* Tm2Er7V10Ge10 (Immm): DFT-PBE a 5.659 Å, unit cell dimension b 13.54 Å, lattice parameter c 14.13 Å